Computed values

crystal	space group	case	method	result
CdZnTe2	P-4m2	fixed HgZnTe2 cell	WC	calculated bandgap 0.77 eV
YCo2B2	I4/mmm	-	PET-OMAD-S (machine-learned potential)	second-order elastic constant C44 104.5 GPa; νH 0.213; longitudinal sound speed in the polycrystalline material 6.645 km/s; S-wave velocity of the polycrystalline material 4.011 km/s; elastic Debye temperature θD 585.9 K